Q: What does hybrid DFT (HSE06) give for a (V_O + 2H) defect near the interface of Si4O5N2 with the Si(001) substrate (0.6 Å from interface 2 on the Si side) (remark: one site in one model; one charge is only metastable; a nearby site is lower; a lower state of another sort isn't counted; this method missed its lab check)?
A: The transition level above valence band of Si (+2/0) is -0.15 eV and the transition level above valence band of Si (+1/0) is -0.88 eV.